LaPoF [P63/mmc], (10-10) surface by DFT (r2SCAN) → γ_surf 0.43 J m-2
(11-20)-oriented TbCd3 surface [No. 194] by DFT (r2SCAN) (remark: perhaps lowered by a distortion) → γ_surf 0.93 J m-2
(110)-oriented Mg4In3 surface [No. 71] by DFT (r2SCAN) → γ_surf 0.50 J m-2
(11-1)-oriented MgIrO4 surface [No. 14] by DFT (r2SCAN) → γ_surf 1.01 J m-2
(10-12)-oriented Mg2Ge3O8 surface [No. 186] by DFT (r2SCAN) (remark: may be polar) → γ_surf 1.39 J m-2
Ta2Nb3Mo2 [R-3m], (20-25) surface by DFT (r2SCAN) → γ_surf 2.85 J m-2
(010)-oriented barium gallate surface [No. 11] by DFT (r2SCAN) → γ_surf 0.57 J m-2
(11-1)-oriented Cu2HgSnTe2Se2 surface [No. 5] by r²SCAN+rVV10 → γ_surf 0.48 J m-2
(111)-oriented ordered ScIn0.5Al0.5 surface [No. 225] by DFT (r2SCAN) → γ_surf 1.29 J m-2
(121)-oriented orthorhombic gadolinium chromite surface by DFT (r2SCAN) → γ_surf 1.64 J m-2
(001)-oriented Cu2CdGeSeS3 surface [No. 8] by DFT (r2SCAN) (remark: may be polar) → γ_surf 0.97 J m-2
ErCu2In [Fm-3m], (331) surface by DFT (PBEsol) → γ_surf 1.52 J m-2